DFT results

Within HSEsol, a neutral Zn interstitial in Cr4ZnGaS8 in I-4m2 (28-atom cell) is found to have a total spin moment ms of the cell of 25.78 Bohr magnetons and a maximum local spin moment of 3.427 Bohr magnetons.

Within r2SCAN meta-GGA, CrB-type GeSr in Cmcm, no. 63 is found to have a mean density of states in a window of roughly ±0.2 eV centred on EF of 0.307 states/eV per atom and an average band velocity magnitude at EF of 4.434 10⁵ m/s.

Within r2SCAN meta-GGA, Pd2SbTe3 in P-3, no. 147 is found to have a lattice parameter a of 8.158 Å and a cell parameter along the c axis of 5.133 Å.

Al substituting for Hf in HfSnS4 in Imma (1 in 4) was studied in MACE-MPA-0 (machine-learned potential), where its energy of substitution equals 2.63 eV.